DFT results

r2SCAN+U gives Fe₃RuO₆ in R3 (remark: the magnetic order is undecided) a max. atomic moment of 3.89 μB, a Js of 0.67 T and an energy by which FM order is favored over the best competing order of -92 meV per magnetic atom.